r2SCAN meta-GGA run on tetragonal Sb1 Ti3 in I4/mmm, neutral interstitial O atom, 36-atom cell finished: density of states within about 0.4 eV of the Fermi level = 0.957 states/eV per atom, spin polarisation near the Fermi level = 6.13 %, net spin moment of the cell = 7.532 μB, largest spin moment on one atom = 0.807 μB
HSE06 hybrid DFT run on monoclinic Al3 Ga2 In1 Sb6 in Cm, Ge substitutional on Ga (site 2 of 2), 1 in 6 finished: calculated widest gap near the Fermi level = 0.642 eV, calculated gap between filled and empty levels = 0.000 eV
rSCAN run on tetragonal Ga1 Si1 V4 in P4/mmm finished: density of states within about 0.4 eV of the Fermi level = 0.736 states/eV per atom
r2SCAN meta-GGA run on monoclinic silicon dioxide (SiO2) in C2/c, Nb substitutional on Si (site 1 of 2), 1 in 18 finished: substitution energy = 2.67 eV
DFT (PBEsol) run on orthorhombic Ca1 Hg1 P2 Sr1 in Cmc21 finished: bulk modulus = 52 GPa
optB88-vdW run on cubic Nb3 Rh1 in Fm-3m (remark: doubtful: it includes the strain energy of another functional's geometry) finished: formation energy = -0.22 eV per atom
OFR2 run on tetragonal Nb1 O6 Pb2 Ti1 in P4/mmm, Sn substitutional on Pb, 1 in 8 (remark: doubtful: it includes the strain energy of another functional's geometry) finished: substitution energy = 0.55 eV
HSE06 hybrid DFT run on (10-10)-oriented rhombohedral Ba1 Ga4 Pt2 Rh1 surface in R-3m, 4.9 Å film (remark: doubtful: it includes the strain energy of another functional's geometry) finished: surface energy = 1.09 J/m²
HSE06 hybrid DFT run on trigonal Mo1 S1 Te3 Ti1 in P3m1, neutral Te interstitial, 54-atom cell finished: calculated widest gap near the Fermi level = 0.386 eV, calculated gap between filled and empty levels = 0.386 eV
DFT (PBEsol) run on (1 0 0)-oriented orthorhombic ordered Mg0.75Zn0.25O surface in Imm2, 3.5 Å film finished: calculated band gap = 2.36 eV
r2SCAN+D4 run on (0 0 1)-oriented monoclinic Ca2 La1 O6 Sb1 surface in P21/c, 16.5 Å film (remark: doubtful: the cells may differ in a second way, such as a distortion that only some of them made, so their differences needn't come from the stated change) finished: surface energy = 1.48 J/m²
DFT (PBEsol) run on (0 1 0)-oriented orthorhombic Ga2 Ir1 O6 surface in Pnnm, 10.3 Å film finished: surface energy = 1.29 J/m²
DFT (PBEsol) run on CrV2MoN4 in P3m1, (11-20) surface, 4.1 Å film finished: density of states within about 0.2 eV of the Fermi level = 0.769 states/eV per atom
DD-r2SCANH run on orthorhombic Au1 Br3 Fr4 in Cmmm, neutral Br on the Au site, 32-atom cell finished: calculated widest gap near the Fermi level = 5.175 eV, calculated gap between filled and empty levels = 5.175 eV
HSE06 hybrid DFT run on Ti2RuNiGe2 in Pmn21, In substituting for Ge (next to 1 Ni, 3 Ru and 5 Ti), 1 in 8 finished: substitution energy = 2.29 eV
rVV10 run on monoclinic As1 F1 O1 in P21, neutral vacant As site, 36-atom cell finished: mean outward shift of the defect site's first shell of neighbours = 0.061 Å, largest shift of a host atom = 1.393 Å
DFT (PBEsol) run on trigonal Pb3 S1 Se5 Sn3 in P3m1, Bi substitutional on Sn (site 2 of 3), 1 in 12 (remark: doubtful) finished: substitution energy = 0.52 eV
DFT-LDA run on trigonal S6 Sn3 Te2 Ti1 in P3m1, P substitutional on S (site 3 of 6), 1 in 24 finished: density of states within about 0.4 eV of the Fermi level = 0.295 states/eV per atom
DFT (PBEsol) run on (10-11)-oriented rhombohedral Bi2 Ca1 Sn2 surface in R-3m, 11.6 Å film finished: surface energy = 0.78 J/m²
SCAN+rVV10 run on monoclinic Al2 As1 Ga1 In3 P5 in Cm finished: calculated band gap = 1.56 eV
DFT (PBEsol) run on AuAg4Sn, (010) film, about 9 Å thick (on the ordered crystal's own axes) finished: lattice constant a = 4.692 Å, lattice constant b = 14.79 Å, mean distance to the nearest neighbour = 2.783 Å, height between the outermost atoms = 7.844 Å
HSE06 hybrid DFT run on orthorhombic Be1 P2 Sr2 in Cmc21 (remark: doubtful: it includes the strain energy of another functional's geometry) finished: formation energy = -1.00 eV per atom
r2SCAN meta-GGA run on (11-20)-oriented trigonal Fe1 Ir2 surface in P-3m1, 5.3 Å film finished: density of states within about 0.2 eV of the Fermi level = 1.135 states/eV per atom, spin polarisation near the Fermi level = 11.72 %, largest spin moment on one atom = 3.368 μB
r2SCAN meta-GGA run on Ba5TaNb3O15 in P3m1 (remark: doubtful) finished: hole mass (harmonic mean over directions) = 1.613 m_e